Simulation summary

[RPBE] (111) CaPt₁₂Zn₃ surface in #229: adsorption energy of H by RPBE = -0.56 eV, adsorption energy of OH by RPBE = -0.07 eV, adsorption energy of H less that of OH by RPBE = -0.49 eV
[HSE06] Ge₉Se₁₆F₄ in #1: theoretical least direct gap = 2.75 eV
[r2SCAN] (111) Ir₃Ge₇ surface in #229: work function = 4.41 eV
[r2SCAN+rVV10] Cs₂₄O₇Te₄ in #6: net moment = 0.00 μB per atom
[HSE06] FeGaBSe₄ in #82: theoretical band gap = 2.34 eV
[r2SCAN] Ta4SnB4 in Immm: bulk modulus = 198 GPa
[r2SCAN+U] LiAlV₄O₈ in #82: volume = 10.1 Å³ per atom
[the study of doping limits (r2SCAN+rVV10, against HSE06's band edges)] Sb3O4F7 in P21/m: p-type doping limit above the valence-band top = 2.02 eV